First-principles data

Task: estimate the PET-OMAD-S (machine-learned potential) result for TaNbMoP<sub>3</sub> (R3).
Answer: elastic constant C44 183.0 GPa, Poisson's ratio (Hill average) 0.264, longitudinal speed of sound in a polycrystal 6.318 km/s, transverse speed of sound in a polycrystal 3.577 km/s and elastic Debye temperature 480.0 K

Task: estimate the PET-OMAD-S (machine-learned potential) result for ScYN<sub>2</sub> (P4/nmm).
Answer: elastic constant C44 133.2 GPa, Poisson's ratio (Hill average) 0.194, longitudinal speed of sound in a polycrystal 8.273 km/s, transverse speed of sound in a polycrystal 5.100 km/s and elastic Debye temperature 715.8 K

Q: What does PET-OMat-S (machine-learned potential) give for NbCo<sub>2</sub>B<sub>2</sub> (I4/mmm)?
A: The elastic constant C44 is 182.8 GPa, the Poisson's ratio (Hill average) is 0.259, the longitudinal speed of sound in a polycrystal is 7.744 km/s, the transverse speed of sound in a polycrystal is 4.418 km/s and the elastic Debye temperature is 685.0 K.

Task: estimate the MACE-MPA-0 (machine-learned potential) result for YZn<sub>2</sub>Ga<sub>2</sub> (I4/mmm).
Answer: elastic constant C44 50.73 GPa, Poisson's ratio (Hill average) 0.283, longitudinal speed of sound in a polycrystal 4.649 km/s, transverse speed of sound in a polycrystal 2.558 km/s and elastic Debye temperature 321.1 K

Q: What does GGA-PBEsol give for CdHg2Zn2Se5 (R3m)?
A: The elastic constant C44 is 15.62 GPa, the Poisson's ratio (Hill average) is 0.354, the longitudinal speed of sound in a polycrystal is 3.445 km/s, the transverse speed of sound in a polycrystal is 1.639 km/s and the elastic Debye temperature is 185.2 K.

Q: What does PET-OMat-S (machine-learned potential) give for YAg2Si2 (I4/mmm)?
A: The elastic constant C44 is 55.32 GPa, the Poisson's ratio (Hill average) is 0.287, the longitudinal speed of sound in a polycrystal is 5.022 km/s, the transverse speed of sound in a polycrystal is 2.746 km/s and the elastic Debye temperature is 344.1 K.

Q: What does PET-OMat-S (machine-learned potential) give for Y<sub>3</sub>PdZn<sub>3</sub>Si<sub>2</sub> (P-62m)?
A: The elastic constant C44 is 67.70 GPa, the Poisson's ratio (Hill average) is 0.255, the longitudinal speed of sound in a polycrystal is 5.011 km/s, the transverse speed of sound in a polycrystal is 2.873 km/s and the elastic Debye temperature is 353.6 K.

Task: estimate the GGA-PBEsol result for half-Heusler HfPtGe.
Answer: elastic constant C44 82.11 GPa, Poisson's ratio (Hill average) 0.324, longitudinal speed of sound in a polycrystal 4.407 km/s, transverse speed of sound in a polycrystal 2.251 km/s and elastic Debye temperature 281.2 K

Q: What does PET-OMat-S+D3(BJ) (machine-learned potential) give for BaCaPH (P6<sub>3</sub>mc)?
A: The elastic constant C44 is 23.63 GPa, the Poisson's ratio (Hill average) is 0.296, the longitudinal speed of sound in a polycrystal is 4.094 km/s, the transverse speed of sound in a polycrystal is 2.205 km/s and the elastic Debye temperature is 247.3 K.

Q: What does PET-OMAD-S (machine-learned potential) give for Hf<sub>4</sub>SiC<sub>2</sub>P (P-6m2)?
A: The elastic constant C44 is 151.5 GPa, the Poisson's ratio (Hill average) is 0.238, the longitudinal speed of sound in a polycrystal is 5.375 km/s, the transverse speed of sound in a polycrystal is 3.151 km/s and the elastic Debye temperature is 421.5 K.

Task: estimate the PET-MAD-S 1.6 (machine-learned potential) result for RbAgTe (P-6m2).
Answer: elastic constant C44 10.16 GPa, Poisson's ratio (Hill average) 0.274, longitudinal speed of sound in a polycrystal 3.010 km/s, transverse speed of sound in a polycrystal 1.679 km/s and elastic Debye temperature 170.4 K

Task: estimate the r²SCAN result for EuLa2O4I (P4/mmm).
Answer: elastic constant C44 14.76 GPa, largest spin moment on one atom 6.105 μB, Poisson's ratio (Hill average) 0.278, longitudinal speed of sound in a polycrystal 3.958 km/s, transverse speed of sound in a polycrystal 2.196 km/s and elastic Debye temperature 267.0 K

Q: What does Stillinger-Weber (force field) give for Hg8S3SeTe4 (P3m1)?
A: The elastic constant C44 is 15.71 GPa, the Poisson's ratio (Hill average) is 0.353, the longitudinal speed of sound in a polycrystal is 2.972 km/s, the transverse speed of sound in a polycrystal is 1.416 km/s and the elastic Debye temperature is 153.6 K.

Q: What does PET-OMat-S (machine-learned potential) give for In<sub>2</sub>BiSe (R-3m)?
A: The elastic constant C44 is 15.21 GPa, the Poisson's ratio (Hill average) is 0.405, the longitudinal speed of sound in a polycrystal is 2.720 km/s, the transverse speed of sound in a polycrystal is 1.085 km/s and the elastic Debye temperature is 119.4 K.

Q: What does PET-OMat-S (machine-learned potential) give for Y<sub>4</sub>PdZn<sub>2</sub>Al (R-3m)?
A: The elastic constant C44 is 26.71 GPa, the Poisson's ratio (Hill average) is 0.312, the longitudinal speed of sound in a polycrystal is 4.311 km/s, the transverse speed of sound in a polycrystal is 2.255 km/s and the elastic Debye temperature is 265.1 K.

Q: What does SevenNet-0 (machine-learned potential) give for SrAg2GaGe (I4mm)?
A: The elastic constant C44 is 20.88 GPa, the Poisson's ratio (Hill average) is 0.370, the longitudinal speed of sound in a polycrystal is 3.341 km/s, the transverse speed of sound in a polycrystal is 1.519 km/s and the elastic Debye temperature is 181.0 K.